DFT results

scheelite erbium orthovanadate; GGA-PBEsol; E_f: -2.95 eV/atom
AuLa4Ru (No. 65); r2SCAN meta-GGA; E_f: -0.37 eV/atom
NbAgIn2 (P4/mmm); HSE06 hybrid DFT; E_f: -0.02 eV/atom
La5C (R-3m); r²SCAN+D3(BJ); E_f: -0.11 eV/atom